Calculated properties

Compound	Space group	Case	Method	Result
CrB-type vanadium monoboride	-	[100] axis strained uniaxially by -1.5%	DFT-PBEsol	N(E) within ~0.2 eV of EF 0.306 states/eV per atom; average band velocity magnitude at EF 4.129 10⁵ m/s; ΔE vs. the undeformed cell 3.068 meV atom⁻¹; uniaxial normal stress (compression negative) -7.160 GPa
tetragonal CaRh2Sn7	#139	-	DFT-PBEsol	average volume per atom 22.8 Å³/atom